Formula, System, Method, Remark, Piezoelectric modulus e33 [C m⁻²], Piezoelectric modulus e31 [C m⁻²], Piezoelectric modulus e32 [C m⁻²], Piezoelectric modulus e15 [C m⁻²], Piezoelectric modulus e24 [C m⁻²]
"Al–Gd co-doped polar o-phase HfO2 (Pca2_1) with Al on 3.12% and Gd on 3.12% of cation sites, compensated by vacancies on 1.56% of O sites", "mechanically free, single Hf30AlGdO63 SQS, monodomain, long axis as 1, polarization as 3, sign of P taken from the fluorite reference", LDA, not checked against measurements, -1.52, -1.37, -1.36, -0.13, 0.76